La2InFeO6 in R-3, same cell size and shape as La2GaFeO6; r2SCAN; net magnetic moment: 0.50 μB/atom
CuAu-I-type MnPd, -2.25% [110] uniaxial strain, lateral dimensions fixed; LDA; net magnetic moment: 0.00 μB/atom
NaOsO3 in R-3c; PBEsol; net magnetic moment: 0.00 μB/atom
L21 Co2FeAl, under uniaxial strain of -1.2% in the [001] direction; r2SCAN; net magnetic moment: 1.25 μB/atom; vs lab value: unstrained Co2FeAl (Heusler, Fm-3m): saturation moment per atom 1.3 μB (polycrystal, 4.2 K, SQUID magnetometry)
MnNi2CuN in P4/mmm; LDA (remark: not the ground state); net magnetic moment: 0.72 μB/atom
NbFePt2 in P4/mmm, same cell size and shape as NbZnPt2; r2SCAN+rVV10; net magnetic moment: 0.48 μB/atom
hcp cobalt metal, +2% [1-100] uniaxial strain, lateral dimensions fixed; PBEsol+SOC; net magnetic moment: 1.59 μB/atom; vs lab value: unstrained Co (hexagonal, P63/mmc): saturation moment per atom 1.71 μB (low temperature)
ScCu2O4 in I41/a; r2SCAN; net magnetic moment: 0.14 μB/atom
MoPtS2Te2 in P3m1; LDA; net magnetic moment: 0.07 μB/atom
MnCo in Pm-3m; WC; net magnetic moment: 2.00 μB/atom
oxygen in P42/mnm, under 3 GPa pressure; r2SCAN+D3(BJ)-ATM; net magnetic moment: 1.00 μB/atom
FeNiP in P-62m; SCAN+rVV10; net magnetic moment: 0.69 μB/atom